Formula & Symmetry & Method & Remark & Result \\
\hline
ZrRhBi & F-43m & PBEsol & - & hole eff. mass (directional harmonic avg.) 0.371 m_e; modulus of rigidity (Hill average) 56.90 GPa; isotropic Young's modulus in the Voigt–Reuss–Hill (VRH) scheme 149.9 GPa; single-crystal elastic constant C11 215.5 GPa; single-crystal elastic constant C12 97.71 GPa \\
CsRbCa$_{2}$As$_{2}$ & P4mm & LDA & - & hole eff. mass (directional harmonic avg.) 0.711 m_e \\
KLi2LaP2 & P-3m1 & PBEsol & - & hole eff. mass (directional harmonic avg.) 0.434 m_e; modulus of rigidity (Hill average) 28.36 GPa; isotropic Young's modulus in the Voigt–Reuss–Hill (VRH) scheme 67.00 GPa; single-crystal elastic constant C11 97.82 GPa; single-crystal elastic constant C12 11.38 GPa \\
In$_{2}$Al$_{2}$P$_{3}$Sb & Pmm2 & vdW-DF-C09 & doubtful & hole eff. mass (directional harmonic avg.) 0.317 m_e \\
Mg$_{2}$Cd$_{2}$Hg$_{2}$Te$_{5}$S & C2 & r2SCAN & - & hole eff. mass (directional harmonic avg.) 0.237 m_e; modulus of rigidity (Hill average) 14.40 GPa; isotropic Young's modulus in the Voigt–Reuss–Hill (VRH) scheme 38.74 GPa; largest normal-mode wavenumber at the simulation cell's Brillouin-zone center 308.0 cm-1; mixing energy relative to MgCdHgS$_{3}$ and MgCdHgTe$_{3}$ in the Imm2 structure -3.961 meV/atom; Poisson's ratio (Voigt–Reuss–Hill average) 0.345 \\
InCdBiBr$_{6}$ & P312 & PBEsol & - & hole eff. mass (directional harmonic avg.) 0.619 m_e; modulus of rigidity (Hill average) 5.27 GPa; isotropic Young's modulus in the Voigt–Reuss–Hill (VRH) scheme 14.26 GPa; single-crystal elastic constant C11 29.19 GPa; single-crystal elastic constant C12 17.32 GPa; single-crystal elastic constant C13 12.44 GPa \\
Ba$_{2}$Al$_{3}$InSe$_{4}$Te$_{4}$ & Pm & PBEsol & - & hole eff. mass (directional harmonic avg.) 0.658 m_e; modulus of rigidity (Hill average) 13.33 GPa; isotropic Young's modulus in the Voigt–Reuss–Hill (VRH) scheme 34.03 GPa; largest normal-mode wavenumber at the simulation cell's Brillouin-zone center 382.2 cm-1; mixing energy relative to BaAl$_{2}$Se$_{2}$Te$_{2}$ and BaIn$_{2}$Se$_{2}$Te$_{2}$ in the Cccm structure 4.593 meV/atom; Poisson's ratio (Voigt–Reuss–Hill average) 0.276 \\
CsRbZn$_{2}$As$_{2}$ & P-3m1 & r2SCAN & - & hole eff. mass (directional harmonic avg.) 0.129 m_e \\
MgAgGaSe2S & P1 & r²SCAN+D3(BJ) & - & hole eff. mass (directional harmonic avg.) 0.975 m_e; mixing energy relative to MgAgGaSe$_{3}$ and MgAgGaS$_{3}$ in the Cm structure -4.738 meV/atom \\
SnPbAuBr$_{7}$ & P1 & PBEsol & - & hole eff. mass (directional harmonic avg.) 0.963 m_e; modulus of rigidity (Hill average) 7.94 GPa; isotropic Young's modulus in the Voigt–Reuss–Hill (VRH) scheme 20.15 GPa; Poisson's ratio (Voigt–Reuss–Hill average) 0.269; polycrystalline longitudinal elastic wave velocity v$_{l}$ 2.082 km s⁻¹ \\
GaAl$_{2}$As$_{2}$P & Cm & mTASK & - & hole eff. mass (directional harmonic avg.) 0.305 m_e \\
NaMgBN2 & I-4m2 & PBEsol & - & hole eff. mass (directional harmonic avg.) 1.425 m_e; modulus of rigidity (Hill average) 16.29 GPa; isotropic Young's modulus in the Voigt–Reuss–Hill (VRH) scheme 45.41 GPa; single-crystal elastic constant C11 89.20 GPa; single-crystal elastic constant C12 67.40 GPa \\
YCN$_{2}$F & Cmcm & PBEsol & - & hole eff. mass (directional harmonic avg.) 0.861 m_e; modulus of rigidity (Hill average) 53.39 GPa; isotropic Young's modulus in the Voigt–Reuss–Hill (VRH) scheme 133.7 GPa; Poisson's ratio (Voigt–Reuss–Hill average) 0.252; polycrystalline longitudinal elastic wave velocity v$_{l}$ 6.146 km s⁻¹ \\
In$_{4}$Al$_{3}$P$_{6}$Sb & Cm & PBEsol & - & hole eff. mass (directional harmonic avg.) 0.219 m_e; modulus of rigidity (Hill average) 34.95 GPa; isotropic Young's modulus in the Voigt–Reuss–Hill (VRH) scheme 89.85 GPa; Poisson's ratio (Voigt–Reuss–Hill average) 0.285; Vickers hardness predicted by an empirical model 5.278 GPa \\
InAl$_{4}$N$_{5}$ & I-4 & r2SCAN & doubtful & hole eff. mass (directional harmonic avg.) 0.656 m_e \\
scandium niobate & C2/m & PBEsol & doubtful & hole eff. mass (directional harmonic avg.) 5.739 m_e \\
Mg$_{4}$HgSeTe$_{4}$ & I-4 & r2SCAN & - & hole eff. mass (directional harmonic avg.) 0.499 m_e \\
LiBaBO$_{3}$ & C2/m & PBEsol & doubtful: two programs disagree under PBEsol & hole eff. mass (directional harmonic avg.) 3.263 m_e \\
ScAl$_{2}$F$_{9}$ & P-3m1 & LDA & doubtful & hole eff. mass (directional harmonic avg.) 2.620 m_e \\
BaPdH6 & R-3m & r2SCAN & - & hole eff. mass (directional harmonic avg.) 0.534 m_e \\
Cs$_{2}$BrClF$_{4}$ & P2/m & r²SCAN+D3(BJ)-ATM & - & hole eff. mass (directional harmonic avg.) 3.671 m_e; largest normal-mode wavenumber at the simulation cell's Brillouin-zone center 449.7 cm-1; mixing energy relative to CsClF$_{2}$ and CsBrF$_{2}$ in the Pnnm structure 0.899 meV/atom \\
FrAu$_{3}$S$_{2}$ & P-3m1 & TM & - & hole eff. mass (directional harmonic avg.) 0.427 m_e \\
Cs2MoOCl5 & I4mm & TASK & - & hole eff. mass (directional harmonic avg.) 3.976 m_e; largest single-site spin moment (m$_{max}$) 0.980 Bohr magnetons \\
Ca2CdZnSe4 & R3m & PBEsol & - & hole eff. mass (directional harmonic avg.) 0.455 m_e \\
SrHe$_{2}$TiF$_{6}$ & Fm-3m & r2SCAN & doubtful & hole eff. mass (directional harmonic avg.) 6.414 m_e \\
CaSnTe$_{2}$ & P4/mmm & r2SCAN & - & hole eff. mass (directional harmonic avg.) 0.049 m_e \\
La$_{3}$ScSe$_{4}$O$_{4}$ & C2 & PBEsol & doubtful & hole eff. mass (directional harmonic avg.) 0.418 m_e \\
CsKPbF$_{6}$ & P3m1 & LDA & - & hole eff. mass (directional harmonic avg.) 3.784 m_e; largest normal-mode wavenumber at the simulation cell's Brillouin-zone center 513.8 cm-1 \\
Ca$_{2}$PbBr$_{6}$ & C2/m & HSE06+D3(BJ) & doubtful & hole eff. mass (directional harmonic avg.) 1.314 m_e \\
CsScSeTe & R3m & LDA & - & hole eff. mass (directional harmonic avg.) 0.320 m_e \\
K$_{2}$Te$_{5}$ & C2/m & r2SCAN & - & hole eff. mass (directional harmonic avg.) 0.342 m_e \\
BaCu2TiS3Se & P1 & r2SCAN & - & hole eff. mass (directional harmonic avg.) 0.646 m_e \\